DFT results

Calculations on neutral Y on the Hf site in Y2HfN3 in P-3m1 (24-atom supercell) with HSE06 yield a mean density of states in a window of roughly ±0.4 eV centred on E_F of 0.129 states/eV per atom. Calculations on a neutral Ga monovacancy (site 3 of 4) in InGa4As4Sb in Cm (30-atom supercell, referenced to the pure elements) with rVV10 (remark: doubtful: it includes the strain energy of another functional's geometry) yield a defect formation energy of 2.27 eV. Calculations on Sc2InAlC in P4/mmm with WC (remark: doubtful: it includes the strain energy of another functional's geometry) yield a ΔE_f of -0.55 eV per atom. With r2SCAN+rVV10, we obtain for neutral C on the N site in a sheet of CuC4N2H4Cl2 (26-atom supercell) a VBM depth below vacuum of 5.96 eV.